Simulation summary

Within DFT-PBEsol, Mg4AsPN6 [Cm] is found to have a low-frequency dielectric constant of 9.2. Within DFT (LDA), MgGa2S3Se [P1] is found to have a volume per atom of 21.8 Å³/atom.